Er1 In1 Ni4 (F-43m, No. 216) | r²SCAN (remark: 4f levels left out) | calculated band gap E_g 0.00 eV
Ag4 P10 Sn1 (R3m, No. 160), (10-17) slab | r²SCAN (remark: perhaps lowered by a distortion) | specific surface energy 0.59 J/m^2
Ba2O(SO4) (P21/c) | r²SCAN | elastic shear modulus 20 GPa | modulus of elasticity in tension 52 GPa
stannite Cu2CdSnTe4 | HSE | valence band complexity factor N_v*K* from HSE06 1.0 | smallest principal hole effective mass (HSE06) 0.40 m₀ | maximum effective mass of holes over all directions with the HSE06 hybrid functional 0.43 m₀ | minimum vertical separation between the two highest valence bands near the VBM (HSE06) 0.04 eV | assured valence-band Fermi surface complexity factor N_v*K* from HSE06 1.0 | assured HSE06 hole DOS effective mass 0.41 m₀
Ir5 La1 Si2 (Immm, No. 71) | r²SCAN | degree of elongation of the equilibrium particle shape 1.01 | Wulff shape flatness 1.048 | surface area fraction of the dominant form on the equilibrium crystal shape 36 % | area-weighted mean surface energy from the Wulff construction 1.93 J/m^2 | formation energy at a particle size of 5 nm -0.487 eV per atom | degree of sphericity of the equilibrium crystal habit 0.95
Br6 Fe1 Ir1 (P-31c, No. 163) | HSE | calculated smallest valence-to-conduction band separation at the same k-point 1.94 eV
Ta5Au (Cmmm), (131) surface | GGA-PBEsol | specific surface energy 2.52 J/m^2
P4 Si1 Sn1 Zn2 (I-4, No. 82), substitutional gallium impurity at the silicon site | r2SCAN, against HSE06's band edges | energy of the defect's acceptor level (E_VBM = 0) 0.14 eV | depth ΔE of the deepest defect level from the closer of E_c and E_v 0.14 eV
olivine Li2ZnBr4 | G0W0 with spin-orbit coupling | calculated band gap E_g 6.31 eV
C2 Mo1 Y1 (Pnma, No. 62), (102) slab | GGA-PBEsol | specific surface energy 1.93 J/m^2
S2 Sc4 Si1 (Cmcm, No. 63), (130) slab | r²SCAN | specific surface energy 0.95 J/m^2
In3 O5 Rb1 (Pnma, No. 62) | HSE | calculated smallest valence-to-conduction band separation at the same k-point 3.05 eV | calculated E_gap with SO coupling 3.05 eV | density 6.17 g cm⁻³ | energy above the convex hull of competing phases -9 meV/atom